silicon carbide (SiC) in P6_3mc, hexagonal, brittle cleavage parallel to the (10-11) crystallographic plane, 4H structure, cleavage across a 0.48 Å interplanar gap, exposing silicon on one face and carbon on the other
functional: DFT-r2SCAN
remark: not checked against measurements
peak tensile stress in unrelaxed cleavage: 65.1 GPa
opening displacement at peak traction: 0.6 Å